First-principles data

[r²SCAN] titanium dioxide (TiO₂) [No. 139]: electronic permittivity behind the polarons = 3.81